First-principles data

compound  space group  functional  CIELAB lightness L*  redness (a*)  CIELAB b*  chroma (C*_ab)
Ba4NiGa3  Pmm2, #25  r²SCAN  74  -2  -1  2
Mg6IrPd2  P-3m1, #164  r²SCAN  84  -2  5  5
MnAu3  P4/mmm  r²SCAN  80  0.00  0.00  0.00
Ta4GeSiC2  P-6m2, #187  r²SCAN  80  -5  7  9
Mg2In8Bi  P4/mmm  r²SCAN  94  -1  0.00  1
CaAu3  Pmmn  r²SCAN  87  -5  15  16
BaScNi4P4  P4/mmm  r²SCAN  68  -3  -9  9
Ti2Cu4GaAl  P4/mmm, #123  r²SCAN  68  6  2  6
Heusler MgNi2In  -  r²SCAN  70  14  5  15
YScRhPt  P4mm, #99  r²SCAN  76  0.00  21  21
YCuAuGe2  I-4m2  r²SCAN  74  3  -2  4
Pd3Cu  Imm2  r²SCAN  84  -1  3  3